Calculated properties

Q: What does r²SCAN+rVV10 give for Eu$_2$SiSe$_4$ in P2$_1$ (anion: Se)?
A: The energy of hydrolysis to H2Se is -0.98 eV per H₂O.